Computed values

trigonal MnS2O6F2 (manganese(II) fluorosulfate) [P-3], V_F[0], 33-atom simulation cell, with respect to the elemental phases | rVV10 | formation enthalpy: 2.8 eV
(10-10) hexagonal Sn2In3PdCa3 surface [P-62m], 19.6-Å-thick slab | BEEF-vdW (remark: doubtful: it includes the strain energy of another functional's geometry) | surface energy: 0.7 J m⁻²
MoPt2-type Pt2W | r2SCAN | near-Fermi-level density of states (DOS, window half-width ≈ 0.4 eV): 0.493 states/eV per atom
Y4NbN5 [I4], (100) surface, 11.2 Å film | HSE12s+SOC | calculated band gap Eg: 0.0 eV
tetragonal Al4MoNb3 [I4mm] | HSE06 | ΔEf: -0.2 eV atom⁻¹
Sc6TaO12 [R-3] | GAM | near-Fermi-level density of states (DOS, window half-width ≈ 0.4 eV): 0.599 states/eV per atom
zinc-blende ZnS [F-43m] | HISS | calculated widest band gap in the vicinity of the Fermi level: 3.822 eV | calculated energy gap between occupied and unoccupied states: 3.822 eV [observed: band gap 3.7 eV (zincblende, 300 K)]
orthorhombic AlZn4Au3Sr2 [C222], Ag_Au (5-fold site), 1 of 9 replaced | HSE06 (remark: doubtful: the cells may differ in a second way, such as a distortion that only some of them made, so their differences needn't come from the stated change) | near-Fermi-level density of states (DOS, window half-width ≈ 0.4 eV): 0.382 states/eV per atom